Calculations on Rb2Zn3PuF12 (C2/m) with r2SCAN+U yield a n(Pu 5f) per atom summed over filled states of 4.6, an occupied Pu 5f band center relative to the valence band maximum of -1.91 eV, a n(F 2p) per atom summed over filled states of 5.7 and an occupied F 2p band center relative to the valence band maximum of -3.01 eV.
With r2SCAN, we obtain for CaRh2Ge (P63/mmc) an imaginary part of the interband dielectric function at 3 eV of 7.6 and an imaginary part of the interband dielectric function at 5 eV of 6.0.
With r2SCAN, we obtain for CaPdAl2 (Cmcm) an avg. Bader charge (Ca) of 1.37 e, an avg. Bader charge (Pd) of -3.07 e and an avg. Bader charge (Al) of 0.85 e.
With r2SCAN+U+rVV10 shifted to the HSE06 gap, we obtain for MnPaCl6 (P-31m) a refractive index in the long-wavelength limit of 1.78, a high-frequency dielectric constant of 3.17, a 589 nm refractive index of 1.83, a long-wavelength birefringence of 0.142, a birefringence value (Δn) at λ = 589 nm of 0.201 and a photon energy at which the direct absorption coefficient reaches 1 μm⁻¹ of 2.68 eV.
With r2SCAN+rVV10, we obtain for SiAsPo3 (R-3) a n(As 4s) per atom summed over filled states of 2.0, an occupied As 4s band center relative to the Fermi level of -10.76 eV, a n(As 4p) per atom summed over filled states of 3.1, an occupied As 4p band center relative to the Fermi level of -3.90 eV, a n(Si 3p) per atom summed over filled states of 2.6 and a n(Po 6p) per atom summed over filled states of 4.1.
With r2SCAN+rVV10, we obtain for KNaLiI3 (P2_1/m) a n(K 3p) per atom summed over filled states of 6.0, an occupied K 3p band center relative to the valence band maximum of -12.69 eV, a n(I 5p) per atom summed over filled states of 5.7 and an occupied I 5p band center relative to the valence band maximum of -1.03 eV.
Calculations on Mn5PdPt4 (Pmmm) with r2SCAN yield a Vzz(Pd) of 5.96 ×10²¹ V/m², an asymmetry parameter of the electric field gradient at Pd of 0.21, a Pd quadrupolar coupling magnitude of 95.1 MHz and a frequency of the uppermost Pd NQR line of 28.3 MHz.
With r2SCAN+rVV10, we obtain for Sr2TeCl2 (P-3m1) a Sr–Cl nearest-neighbor distance of 2.96 angstrom and a Sr–Te nearest-neighbor distance of 3.36 angstrom.
With r2SCAN+U, we obtain for SrCoSeO6 (C2) a n(Co 3d) per atom summed over filled states of 6.9, an occupied Co 3d band center relative to the valence band maximum of -3.29 eV, a n(Se 4p) per atom summed over filled states of 1.4, an occupied Se 4p band center relative to the valence band maximum of -6.36 eV, a n(O 2p) per atom summed over filled states of 4.9 and an occupied O 2p band center relative to the valence band maximum of -2.75 eV.
With HSE06, we obtain for Mg3Mn3O4(BO3)2 (P1) a calculated smallest valence-to-conduction band separation at the same k-point of 2.04 eV.
Calculations on Sr5O(AsO4)3 (P6_3/m) with r2SCAN yield an avg. Bader charge (Sr) of 1.68 e, an avg. Bader charge (As) of 2.78 e and an avg. Bader charge (O) of -1.29 e.
With r2SCAN, we obtain for Ca2Ag3GaSn4 (P-4m2) a g(EF) of 0.22 per eV per atom.